Simulation summary

Ta2Ru5Co [P4/mmm], neutral Co vacancy, 32-atom cell, from the pure elements / DFT-r2SCAN / formation energy E$_f$: 2.18 eV
SiTe$_5$Y$_5$ [#12] / DFT-r2SCAN / V/N: 31.1 Å3/atom